Within GGA-PBEsol, Au replacing Pd (site 1 of 2) in Pd2In (Pnma) (1-in-16 replacement) is found to have a near-Fermi-level density of states (DOS, window half-width ≈ 0.4 eV) of 0.374 states/eV per atom.